compound; case; method; remark; standard deviation of the whole ESR pattern from In, Ga and H hyperfine splittings [mT]; standard deviation of the whole ESR pattern from In, Ga and H hyperfine splittings (without the nucleus that adds most) [mT]; participation ratio of the spin (as a share of a cell of about 170 atoms)
a-InGaZnO4 model prepared by cooling at 3 K/ps; "interstitial H (charge 0; as H on metal; nearest metals Zn at 1.7 Å, Ga at 2.1 Å, Zn at 2.8 Å, Ga at 3.2 Å and In at 3.4 Å)"; LAK on r2SCAN geometries; "not checked against measurements; a learned potential made the glass; this form is never the stable one in HSE06"; 16.3; 4.5; 0.039